Calculated properties

formula	space group	case	method	result
InO2Y	P63/mmc	with the lattice vectors of InBiO2	DFT (PBEsol)	near-Fermi-level density of states (DOS, window half-width ≈ 0.2 eV) 0.186 states/eV per atom
LuPPt	P-6m2	-	DFT-LDA	near-Fermi-level density of states (DOS, window half-width ≈ 0.2 eV) 0.374 states/eV per atom; average band velocity magnitude at E_F 5.919 10⁵ m/s